Q: What does r²SCAN+rVV10 give for the reaction O-SbCl2* + Sb(SiMe3)3 → O-SbCl(Sb(SiMe3)2)* + SiMe3Cl (ligand swap with a co-reactant; following O-H* + SbCl3 → O-SbCl2* + HCl; the grafted Sb is bonded to one O of the surface) on hydroxylated α-cristobalite SiO<sub>2</sub>(101) with 4.9 single silanols per nm² (1.63 nm² cell)?
A: The change in activation energy on including ZPE, with the adsorbed state as the initial state is -0.01 eV, the zero-point energy correction to the transition-state energy relative to the separated reactants is 0.01 eV, the ZPE contribution to the adsorption energy of the precursor state before reaction is 0.01 eV and the ZPE(separated products) − ZPE(separated reactants) is -0.01 eV.